Computed values

r2SCAN run on (101̄) orthorhombic BaGaH₅ surface (Pmn2₁, no. 31) (remark: about 0.8 eV less on a face of like energy; a learned potential puts a cut that couldn't be used 0.14 J/m² lower) finished: semilocal EA = 3.03 eV, IE (semilocal DFT) = 6.62 eV
r2SCAN run on (121) orthorhombic yttrium chromite surface (Pnma, no. 62) (remark: about 0.3 eV less on a face of like energy) finished: semilocal EA = 2.92 eV, IE (semilocal DFT) = 5.45 eV
r2SCAN+rVV10 run on (110) zincblende beryllium selenide surface finished: semilocal EA = 3.12 eV, IE (semilocal DFT) = 6.19 eV
r2SCAN+rVV10 run on rhombohedral BiFeO3 (R3c), (11-20) surface (remark: a learned potential puts a cut that couldn't be used 0.31 J/m² lower) finished: semilocal EA = 4.56 eV, IE (semilocal DFT) = 6.45 eV